1. Ag5Pb2O6 in P-31m, Au substituting for Ag (3-fold site), 1 in 10: LAK density of states within about 0.4 eV of the Fermi energy 0.103 states/eV per atom
2. Ni2Al5 in P63/mmc, neutral Al-on-Ni antisite (12-fold site), 28-atom cell: r²SCAN density of states within about 0.4 eV of the Fermi energy 0.315 states/eV per atom
3. SrPd2Ge2 in I4/mmm, Y substituting for Sr, 1 in 5: GGA-PBEsol density of states within about 0.4 eV of the Fermi energy 0.543 states/eV per atom
4. ordered Ba0.25Sr0.75 in #225: r²SCAN density of states within about 0.4 eV of the Fermi energy 1.409 states/eV per atom
5. SnSi5 in #164, Al_Si (site 4 of 5), 1 in 30: DFT-LDA density of states within about 0.4 eV of the Fermi energy 0.095 states/eV per atom
6. TaTiSe4 in #187, neutral Ti_Ta, 24-atom cell: PBE+D3(BJ) density of states within about 0.4 eV of the Fermi energy 0.569 states/eV per atom
7. La3Pt3Bi4 in I-43d, neutral Pt vacancy, 40-atom cell: r²SCAN density of states within about 0.4 eV of the Fermi energy 0.750 states/eV per atom
8. Hf2Al in I4/mcm: TPSS density of states within about 0.4 eV of the Fermi energy 0.958 states/eV per atom
9. TaNbSi4 in P2, Al substituting for Si (site 1 of 8), 4.17% Al: GGA-PBEsol density of states within about 0.4 eV of the Fermi energy 0.310 states/eV per atom
10. AlB2-type yttrium diboride in #191, neutral Va_Y, 24-atom cell: GGA-PBEsol density of states within about 0.4 eV of the Fermi energy 0.319 states/eV per atom
11. Pt3PdSi2 in #21: GGA-PBEsol density of states within about 0.4 eV of the Fermi energy 0.322 states/eV per atom
12. ThGeSe in #139: GGA-PBEsol (remark: doubtful) density of states within about 0.4 eV of the Fermi energy 0.224 states/eV per atom